Calculated properties

* Ni3PdGeSi3 (space group Pm, #6), neutral Ge vacancy, pure-element reservoirs, 32-atom supercell: PBEsol formation energy 1.55 eV
* YCo2P2 (space group P-3m1), neutral P vacancy, 30-atom cell, from the pure elements: PET-OMat-S (machine-learned potential) formation energy 4.01 eV
* Al3Ga2InP6 (space group P3m1, #156), neutral Ga vacancy (site 2 of 2), pure-element reservoirs, 48-atom supercell: MACE-MPA-0 (machine-learned potential) formation energy 3.13 eV
* Pb4SSe3 (space group Imm2, #44), neutral Pb-on-Se antisite (site 2 of 2), pure-element reservoirs, 32-atom supercell: LDA (remark: doubtful: it includes the strain energy of another functional's geometry) formation energy 2.44 eV
* Co5Fe11 (space group P4/mmm, #123), neutral Fe vacancy (site 1 of 4), 32-atom cell, Fe-rich growth conditions: r2SCAN formation energy 1.98 eV
* La2H5 (space group I41/amd, #141), neutral native H interstitial, 28-atom cell, H-rich growth conditions: r2SCAN formation energy -0.40 eV
* In2Al2AsSb3 (space group P1), neutral Sb-on-As antisite, 32-atom cell, from the pure elements: r2SCAN formation energy 0.31 eV
* AgAu2 (space group I41/amd, #141), neutral Ag-on-Au antisite (next to 4 Ag and 8 Au), 24-atom cell, Au-rich growth conditions: r2SCAN formation energy 0.11 eV
* Co6Ga5Al (space group Cmmm), neutral Co vacancy (next to 1 Al and 7 Ga), 36-atom cell, from the pure elements: HSE06 (remark: doubtful: it includes the strain energy of another functional's geometry) formation energy -0.07 eV
* Ni2Ir3La (space group P6/mmm, #191), neutral Ir-on-Ni antisite, pure-element reservoirs, 36-atom supercell: PET-OMat-S (machine-learned potential) formation energy 0.43 eV
* SrGd2O4 (space group Fd-3m), neutral Gd-on-Sr antisite, 28-atom cell, from the pure elements: SevenNet-l3i5 (machine-learned potential) formation energy -0.29 eV
* ZnSr3N (space group Pm-3m, #221), neutral N vacancy, pure-element reservoirs, 35-atom supercell: HSE06 (remark: doubtful: it includes the strain energy of another functional's geometry) formation energy 0.81 eV
* Hf2WSi3C6 (space group P3m1), neutral C-on-Si antisite (site 2 of 3), 36-atom cell, from the pure elements: MS2 (remark: doubtful: it includes the strain energy of another functional's geometry) formation energy 4.93 eV
* Y2SrTe4 (space group P2/m, #10), neutral interstitial H, pure-element reservoirs, 28-atom supercell: SCAN (remark: doubtful: it includes the strain energy of another functional's geometry) formation energy 1.66 eV
* Sn2W2S7Se (space group Cm, #8), neutral Se-on-Sn antisite (next to 5 S and 1 Se), pure-element reservoirs, 36-atom supercell: PBEsol formation energy 1.48 eV
* Pt3SeS3Te2 (space group P3m1), neutral Te vacancy (site 2 of 2), 36-atom cell, from the pure elements: r²SCAN+D3(BJ) formation energy 1.74 eV